| crystal | symmetry | system | expt. | method | remark | result |
|---|---|---|---|---|---|---|
| CsCl-type LaZn | No. 221 | - | - | PBE | - | electronic density of states near the Fermi level (within about 0.4 eV) 0.993 states/eV per atom |
| GdYGe2 | Amm2 | (010) surface, 4.3 Å film | - | PBEsol | - | net magnetic moment μ 1.99 μB/atom |
| TaZrN | - | thin (100)-oriented layer, ~8 Å thick, outermost Zr replaced by Hf | - | PBE | - | electronic density of states near the Fermi level (within about 0.2 eV) 0.824 states/eV per atom |
| CdAsP | No. 24 | - | - | r²SCAN | - | bulk modulus B 48 GPa |
| HfSiO4 | Cmmm | - | HfSiO4 (hafnon (zircon structure), I41/amd): formation enthalpy -2050.6 kJ/mol, or -3.5422 eV/atom (298 K, drop solution calorimetry) | PBEsol | doubtful: it includes the strain energy of another functional's geometry | formation energy per atom -3.04 eV atom⁻¹ |
| Al3GaO6 | R3 | Zn substituting for Al (site 3 of 3), 1 in 12 | - | LDA | - | total spin magnetic moment of the cell 1 μB; largest on-site spin moment 0.115 μB |
| SnGeTe2 | No. 123 | neutral vacancy on the Ge sublattice, 32-atom simulation cell, with respect to the elemental phases | - | PBE | doubtful: it includes the strain energy of another functional's geometry | formation energy 0.13 eV |
| LaTi2BiO6 | No. 155 | Cl on the O site (3-fold site), 1/18 substitution | - | MACE-MPA-0 (machine-learned potential) | - | substitution energy E_sub 3.27 eV |
| Sb2S3 | R-3m | - | Sb2S3 (amorphous, orange): formation enthalpy -147.3 kJ/mol (298 K) | r2SCAN+D4 | doubtful: it includes the strain energy of another functional's geometry | formation energy per atom -0.29 eV atom⁻¹ |
| VFeBr6 | No. 146 | two-dimensional crystal, 2L | - | rev-vdW-DF2 | not the ground state | work function φ 6.01 eV |
| WMo2 | - | thin (110)-oriented layer, around 9 Å in thickness | - | r2SCAN+SOC | - | electronic density of states near the Fermi level (within about 0.2 eV) 0.780 states/eV per atom |
| AgInSSe | No. 160 | Bi on the S site, 1/7 substitution | - | SevenNet-l3i5 (machine-learned potential) | - | substitution energy E_sub 1.24 eV |